At the r2SCAN meta-GGA level, the (10-10) surface of LiTl2TiCl6 in R-3 (6.0 Å film) shows a max. atomic spin moment m_s of 0.867 μB.
At the r2SCAN meta-GGA level, cobalt chromate (CoCrO4) in C2/c, monoclinic shows a max. atomic spin moment m_s of 2.579 μB.
At the GGA-PBEsol level, the (11-20) surface plane of SrRuAlO6 in P312, trigonal (5.0 Å thick film) shows a max. atomic spin moment m_s of 0.356 μB.
At the r2SCAN meta-GGA level, a (11-20)-oriented film of V3PO7 (around 8 Å in thickness, indices relative to the ordered structure's axes, outermost V exchanged for Ti) shows a max. atomic spin moment m_s of 2.537 μB.
At the r2SCAN+rVV10 level, Cs2VF6 in Fm-3m (remark: doubtful: the run may have ended in a false, metastable or unconverged electronic or spin state) shows a max. atomic spin moment m_s of 0.869 μB.
At the GGA-PBEsol level, NiPbF6 in R-3, rhombohedral shows a max. atomic spin moment m_s of 1.635 μB.
At the HSE06 hybrid DFT level, NaLiReI6 in P312, trigonal (remark: not the ground state) shows a max. atomic spin moment m_s of 2.296 μB.
At the EV93 level, S substituting for Cl in Rb2AuCl in R-3m (1 in 7) (remark: doubtful: differences from other cells or methods may come from unequal k-meshes, smearings or other settings) shows a max. atomic spin moment m_s of 0.496 μB.
At the BEEF-vdW level, a neutral Sc vacancy defect (Vac_Sc) (site 2 of 2) in YSc4AlN6 in C2/m, monoclinic (36-atom supercell) shows a max. atomic spin moment m_s of 0.147 μB.
At the GGA-PBEsol level, Li2FeBr4 in Cmmm, orthorhombic shows a max. atomic spin moment m_s of 3.499 μB.
At the GGA-PBEsol level, Ti substituting for V (site 2 of 3) in V2O3 in R-3 (6.25% Ti) shows a max. atomic spin moment m_s of 1.338 μB.
At the DFT-LDA level, a nanosheet of manganese(II) bromide (MnBr2) in P63mc, hexagonal (number of layers: 2) shows a max. atomic spin moment m_s of 4.276 μB, a magneto-crystalline anisotropy energy per atom (positive values indicate an easy axis) of 0.017 meV per atom, a MAE per unit area of the film (positive for easy axis) of 0.132 mJ/m² and a M_orb for the most magnetic atomic species of 0.017 μB.
According to mBEEF, the (110) surface plane of Mg3Pr in Fm-3m, cubic (5.2 Å thick film) has a max. atomic spin moment m_s of 2.345 μB.
At the r2SCAN+rVV10 level, cadmium ferrite (CdFe2O4) in I41/amd, tetragonal shows a max. atomic spin moment m_s of 4.026 μB.
At the HSE06 hybrid DFT level, GdTlTe2 in R-3m shows a max. atomic spin moment m_s of 6.886 μB.
At the r2SCAN meta-GGA level, the (010) surface of MnOF2 in P21/c (12.3 Å film) shows a max. atomic spin moment m_s of 4.031 μB.
At the HSE06 hybrid DFT level, the (100) surface plane of orthorhombic calcium ferrate(IV) (5.3 Å thick film) shows a max. atomic spin moment m_s of 3.188 μB.
According to vdW-DF-cx, a (110) film of FePd2Zn (about 8 Å thick, with Ga for the outermost Zn) has a max. atomic spin moment m_s of 3.217 μB.
At the r2SCAN meta-GGA level, Cr-site Ga (Ga_Cr) in BaCrP2O7 in P-1, triclinic (1 out of 4) shows a max. atomic spin moment m_s of 3.318 μB.
According to HISS, a neutral Te vacancy defect (Va_Te) (next to 2 V and 1 Zr) in a sheet of Zr2VTe6 (27-atom supercell) has a max. atomic spin moment m_s of 2.341 μB.
According to LAK, a sheet of CrOCl has a max. atomic spin moment m_s of 2.911 μB.
According to GGA-PBEsol, BaMnS2O8 in R-3, rhombohedral has a max. atomic spin moment m_s of 4.362 μB.
At the r2SCAN meta-GGA level, the (001) surface plane of gadolinium niobate (GdNbO4) in I41/a, tetragonal (11.0 Å thick film) shows a max. atomic spin moment m_s of 6.752 μB.
According to r2SCAN+D3(BJ), Ge-site Rh (Rh_Ge) in ilmenite-type zinc metagermanate in R-3, rhombohedral (1 out of 8) (remark: doubtful: the run may have ended in a false, metastable or unconverged electronic or spin state) has a max. atomic spin moment m_s of 0.507 μB.
At the r2SCAN meta-GGA level, Ca2MnWN4 in Pmn21, orthorhombic shows a max. atomic spin moment m_s of 3.998 μB.
According to EV93, DyTaO4 in P2/c (remark: not the ground state) has a max. atomic spin moment m_s of 4.835 μB.
According to GGA-PBEsol, U4Te3O4 in I4/mmm has a max. atomic spin moment m_s of 1.892 μB.
According to r2SCAN+D3(BJ)-ATM, Cu15IrAl16O32 in R-3m, rhombohedral has a max. atomic spin moment m_s of 0.926 μB.
At the HSEsol level, the (11-20) surface plane of RbLiRuF6 in P312, trigonal (5.3 Å thick film) (remark: doubtful: the run may have ended in a false, metastable or unconverged electronic or spin state) shows a max. atomic spin moment m_s of 1.581 μB.
According to HSE06 hybrid DFT, the (100) surface plane of K2CuVS4 in Fddd, orthorhombic (5.3 Å thick film) has a max. atomic spin moment m_s of 1.814 μB.
According to PBEsol+U, DyBiV2O8 in I-4m2 has a max. atomic spin moment m_s of 4.936 μB.
According to HSE06 hybrid DFT, Ga-site Cd (Cd_Ga) in UGa3 in Pm-3m, cubic (1 out of 24) (remark: doubtful: the result may have an error that comes from the set-up or the analysis) has a max. atomic spin moment m_s of 2.338 μB.